Compound, Case, Theory, WBI of the In–O bond to the leaving group, Charge of the central In in Knizia's intrinsic atomic orbital scheme [e], IAO-derived partial atomic charge on the O being displaced [e], HOMO energy [eV], LUMO eigenvalue (state may have diffuse character) [eV]
In(OH)2(H2O)–OGa(OH)2(H2O) molecule in water, before reaction begins at the bond denoted by the dash, ωB97M-V/SMD//B3LYP-D4, 0.37, 1.69, -0.87, -10.788, -0.016